Computed values

tetragonal H<sub>4</sub>NI / SevenNet-l3i5+D3(BJ) (machine-learned potential) / mean atomic volume 12.9 Å^3/atom
InGaAl2Sb4 (space group I-4) / PBEsol / formation energy per atom -0.10 eV per atom
Sc<sub>4</sub>GaN<sub>5</sub> (space group I4/m, no. 87) / PBEsol / Debye temperature from elastic wave velocities 803.0 K
Zr<sub>2</sub>AgCd (space group P4/mmm, no. 123) / SOGGA / single-crystal elastic constant C13 96.80 GPa / single-crystal elastic constant C33 162.3 GPa / single-crystal elastic constant C44 77.27 GPa / Poisson's ratio from the Hill-averaged bulk and shear moduli 0.345
γ-TiAl (space group P4/mmm), -3% uniaxial strain along [001], other dimensions held / optB88-vdW / mean density of states in a window of roughly ±0.2 eV centred on E<sub>F</sub> 0.896 states/eV per atom / average v<sub>F</sub> 3.677 10⁵ m/s / strain energy per atom 7.418 meV/atom / uniaxial normal stress (compression negative) -4.973 GPa
VTiSiC<sub>3</sub> (space group P3m1, no. 156), at 1.5 GPa / r2SCAN+D3(BJ)-ATM / mean density of states in a window of roughly ±0.2 eV centred on E<sub>F</sub> 0.394 states/eV per atom
rutile HfO2 (space group P42/mnm), +1% biaxial strain in the (001) plane / PBEsol (remark: without LO-TO splitting) / highest phonon wavenumber at q = 0 (without LO–TO splitting) 780 cm-1; vs experimental value: unstrained HfO2 (monoclinic, P21/c): highest zone-centre phonon 774 cm⁻¹ (highest Raman-active mode, Raman spectroscopy)
InGaSe<sub>2</sub>I<sub>2</sub> (space group Cm, no. 8) / r2SCAN+D3(BJ) / CBM effective mass 0.36 m_0